First-principles data

1. Si(100)-p(2×2) (clean, buckled dimers), surface Si atom (bonded to 3 Si, and to Cl of the adsorbate; 0.6 Å below the adsorbate-free surface's top heavy atom; one of 2 alike) beside intact adsorbed HfCl4, areal coverage of 0.85 per square nanometer: r2SCAN+rVV10 (remark: at best metastable, as a reacted form is lower) shortest bond length Si-Si 2.33 Å, longest bond length Si-Si 2.39 Å, bond length Si-Cl (to the adsorbate) 2.28 Å
2. bare TiSi2 (001) substrate (C54 phase), surface Si atom (bonded to 2 Si and 4 Ti, and to Ru of the adsorbate; 0.1 Å above the adsorbate-free surface's top heavy atom) beside intact adsorbed RuCp2, areal coverage of 0.64 per square nanometer: r2SCAN+rVV10 (remark: the thin slab distorts; the surface is metastable, as it has a lower form; partly dissociated, with a bond stretched by over 18%) shortest bond length Si-Si 2.57 Å, longest bond length Si-Si 2.61 Å, shortest bond length Si-Ti 2.60 Å, longest bond length Si-Ti 2.88 Å, bond length Si-Ru (to the adsorbate) 2.36 Å
3. Si0.5Ge0.5(100)-(2×1), with one H on each dimer atom, surface Si atom (bonded to 2 Si and Ge, and to O of the adsorbate; 1.3 Å below the adsorbate-free surface's top heavy atom) beside reacted RuO4 (split into O3Ru (on Ge and Si) and O (on Si)), coverage 0.82 per nm²: r2SCAN+rVV10 (remark: one random arrangement of the alloy; other products may be lower) shortest bond length Si-Si 2.33 Å, longest bond length Si-Si 2.41 Å, bond length Si-Ge 2.38 Å, bond length Si-O (to the adsorbate) 1.66 Å